{"compound": "Y10NiSi5", "space_group": "Fmm2", "method": "DFT (r2SCAN)", "magnetisation [T]": 0.061, "spin polarisation at Fermi level [%]": 33}